DFT results

With OFR2, we obtain for Ta3NiPt intermetallic [#42] a density of states within about 0.4 eV of the Fermi energy of 0.782 states/eV per atom. With LDA, we obtain for Al2ScZn intermetallic [#216] (constrained to the Mg2ScZn lattice) a computed band gap of 0.00 eV. Calculations on PdPtH6 (palladium platinum hydride) [#148] ((10-10) biaxial strain, ε = -1.6%) with HSE06 yield a frequency of the lowest Γ-point optical mode (negative values denote imaginary frequencies) of 143.3 1/cm. Calculations on VCo3Zn2 intermetallic [#123] with PBEsol yield a frequency of the lowest Γ-point optical mode (negative values denote imaginary frequencies) of 135.0 1/cm.